First-principles data

Formula; Symmetry; Theory; Shear modulus [GPa]; Young's modulus [GPa]
Cs₂LiCu₃F₁₂; R3̄m, rhombohedral; r2SCAN+U; 29; 74